According to HSEsol, the (100) surface of ZnSeF in C2 (6.8 Å film) has an electron affinity of 4.94 eV.
According to PBEsol, the (010) surface of Ba2 Sn1 Zn1 in P2₁/m (7.2 Å film) has an electron affinity of 1.84 eV.
According to r²SCAN+D3(BJ)-ATM, a neutral vacancy on the Se sublattice in a sheet of In2 S1 Se1 (32-atom cell) (remark: doubtful) has an electron affinity of 4.50 eV.
At the r²SCAN level, a (010) film of K1 Li2 Sb1 (about 14 Å thick (on the ordered crystal's own axes)) shows an electron affinity of 1.65 eV.
At the LDA level, the (010) surface of Ag2 S2 Se1 Te1 in Cmc2₁ (8.4 Å film) shows an electron affinity of 4.26 eV.
According to HISS, the (100) surface of SrO2 in Immm (6.3 Å film) has an electron affinity of 0.80 eV.
According to HISS, the (11-20) surface of B1 C1 Na1 in P6₃/mmc (5.6 Å film) has an electron affinity of 1.36 eV.
At the HSE06 level, a neutral Se vacancy (next to 1 Mn and 2 Pt) in a sheet of MnPt2Se6 (27-atom cell) shows an electron affinity of 5.24 eV.